non-crystalline Ga<sub>2</sub>O<sub>3</sub>, O atom (bonded to 3 Ga; 2.88 Å from the defect) at interstitial H (charge +1; as a hydroxyl; nearest metals Ga at 2.3 Å, Ga at 2.4 Å, Ga at 2.7 Å, Ga at 2.7 Å and Ga at 3.0 Å) | DFT (r2SCAN) (remark: such values missed their lab check; a learned potential made the glass) | quadrupole coupling C_Q of ¹⁷O: 5.15 MHz | field-gradient asymmetry η: 0.80
Ga-Zn-O in the amorphous phase (Ga:Zn at. ratio 1:5), O atom (bonded to 4 Zn; 3.39 Å from the defect) at interstitial H (charge -1; as H on metal; nearest metals Zn at 1.7 Å, Zn at 1.7 Å, Zn at 2.2 Å, Zn at 2.8 Å and Zn at 3.4 Å) | DFT (r2SCAN) (remark: such values missed their lab check; a learned potential made the glass; usually not the lowest form at this charge) | quadrupole coupling C_Q of ¹⁷O: -1.31 MHz | field-gradient asymmetry η: 0.75